r2SCAN on HSE06 geometries run on AlN (aluminum nitride), Y–N defect pair (Y_Al–Nᵢ), charge 0, spin 1/2, about Cs symmetry, nucleus: Al with 4 N at 1.79 to 1.88 Å, 1.79 Å from the atom with the most spin, mean of 2 alike finished: e²qQ/h of ²⁷Al = 5.21 MHz, local spin population from Voronoi analysis = 0.020 electrons
DD-PBE0 on HSE06 geometries run on sapphire (alumina), Mo substituting for Al (Mo_Al), charge -1, spin 1, about C3 symmetry, nucleus: Al with 6 O at 1.88 to 2.00 Å, 2.53 Å from the atom with the most spin finished: e²qQ/h of ²⁷Al = -0.38 MHz, local spin population from Voronoi analysis = -0.006 electrons